Calculated properties

formula & symmetry & system & theory & result \\
\hline
Al4Si3O12 & I222 & - & a search for surface states (r2SCAN) & theoretical part of the gap that surface states fill 0.90 eV; theoretical reach of filled surface states into the gap 0.33 eV; theoretical reach of empty surface states into the gap 0.56 eV \\
ZnTeO4 & Pbcn & (110) face & HSE06, as a correction to r2SCAN+rVV10 & ionisation energy by HSE06 8.38 eV; electron affinity by HSE06 at the most stable face 5.89 eV \\
Cd5Al4S11 & C2 & - & HSE06 hybrid DFT & theoretical least direct gap 3.24 eV \\
HfTaGa6 & P4/mmm & - & r2SCAN+rVV10 & density 10.11 g/cm³; energy above competing phases -7 meV/atom; cohesive energy 4.49 eV/atom; states at Fermi level 0.15 per eV per atom \\
SrZn2F6 & P-31m & - & r2SCAN meta-GGA & bulk modulus 75 GPa \\
Dy2ZnGa2O7 & Pnnm & - & r2SCAN meta-GGA & bulk modulus 169 GPa \\
Li2AgI3 & Cmc2_1 & - & HSE06 hybrid DFT & energy of formation -1.05 eV per atom \\
LuCoC2 & Amm2 & - & r2SCAN meta-GGA & energy of formation -0.37 eV per atom \\
K2PtSb2 & Cmcm & - & r2SCAN+rVV10 & energy of formation -0.55 eV per atom \\
BiMgO(PO4) & P2_1/c & Li-for-Mg substitution & the study of a defect in DD-RSH-CAM (with r2SCAN's lattice and size correction) & defect's donor level by DD-RSH-CAM, below the conduction-band bottom 5.13 eV; defect's acceptor level by DD-RSH-CAM, above the valence-band top 1.74 eV; defect's deepest level by DD-RSH-CAM, from the nearer band edge 1.74 eV \\
Ti16Os16Ir16Ga15Ge & I-42m & - & r2SCAN meta-GGA & energy of formation -0.71 eV per atom \\
Y2NS & R-3m & - & r2SCAN meta-GGA & density 5.24 g/cm³; energy above competing phases 9 meV/atom; cohesive energy 6.10 eV/atom; states at Fermi level 0.31 per eV per atom \\